The (311) surface of RhCo3 (space group No. 221) (6.5 Å thick film) was studied in GGA-PBEsol, where its surface energy equals 2.77 J/m².
Within MS1, the (110) surface of Heusler NbNi2Ga (space group Fm-3m) (4.2 Å film) (remark: doubtful: it includes the strain energy of another functional's geometry) is found to have a surface energy of 2.00 J/m².
Within PET-MAD-S 1.6 (machine-learned potential), the (11-20) surface of CsLaSTe (space group No. 160) (8.9 Å thick film) is found to have a surface energy of 0.48 J/m².
The (100) surface of LaPd4Sn2 (space group No. 136) (4.0 Å thick film) was studied in r²SCAN (remark: doubtful: it includes the strain energy of another functional's geometry), where its surface energy equals 1.32 J/m².